DFT results

formula	space group	system	method	remark	result
BaSrSi4	C2221	-	PBE+D3	doubtful: it includes the strain energy of another functional's geometry	E_mix (ref. BaSi2 and SrSi2, both P4332) 1.82 meV atom⁻¹
YScGa2O6	R3	-	MACE-MPA-0 (machine-learned potential)	-	formation energy -2.76 eV atom⁻¹
Mg2PCl	P-6m2	(11-20)-oriented surface, 11.2-Å-thick slab	PBEsol	-	VBM depth below vacuum 4.95 eV
AlBN2	P-4m2	-	LDA	-	atomic volume 7.8 A^3/atom